DFT results

| compound | system | functional | remark | result |
|---|---|---|---|---|
| N on O's site with added F near the interface of amorphous SiO2 on amorphous InGaZnO4 (model 2) | 6.4 Å into the amorphous InGaZnO4 from interface 1 | TASK | one site in one model; the glass itself may hold the carrier; a nearby site is lower; a lower state of another sort isn't counted; includes a wider rearrangement of the stack; an unsure charge correction; the same calculation in HSE06 missed its lab check | (+4/+3) charge transition level above the a-InGaZnO₄ VBM 0.44 eV |
| V_O defect in the interface region of a-Al₂O₃ on a-InGaZnO₄ | 0.7 Å from interface 2 in a-InGaZnO₄, coordinated by 1 Al, 1 Ga and 1 In | TASK | one site in one model; one charge is only metastable; the glass itself may hold the carrier; not converged with the cell's size; a lower structure may be missing; the same calculation in HSE06 missed its lab check | (+2/+1) charge transition level above the a-InGaZnO₄ VBM 3.36 eV |
| vacant O site with 2 neighboring Hf exchanged for 2 Y near the boundary between an amorphous HfO₂ film and the underlying amorphous InGaZnO₄ | depth in a-HfO₂ = 0.0 Å, relative to interface 1 | HISS | one site in one model; one charge is only metastable; a nearby site is lower; a lower state of another sort isn't counted; includes a wider rearrangement of the stack; the same calculation in HSE06 missed its lab check | (0/-1) charge transition level above the a-InGaZnO₄ VBM 5.49 eV; (0/-2) charge transition level above the a-InGaZnO₄ VBM 4.32 eV |